Calculated properties

Q: What does PET-OMat-S (machine-learned potential) give for UAgSb2 (P4/nmm)?
A: The volume is 24.5 Å³ per atom.

Task: estimate the r2SCAN result for Mg3Ga2NiLu3 (P-62m, No. 189).
Answer: formation energy -0.45 eV per atom